Computed values

Hf2Ge in Pnma; r2SCAN (remark: the magnetic order is undecided); largest atomic moment 0.19 μB; magnetisation 0.00 T; size of the spin polarisation at Fermi level 0.00 %; lead of parallel spins over the best other order -2 meV per magnetic atom
Co4GaTi3 in P4/mmm; r2SCAN; largest atomic moment 1.21 μB; magnetisation 0.34 T; size of the spin polarisation at Fermi level 89 %; lead of parallel spins over the best other order 55 meV per magnetic atom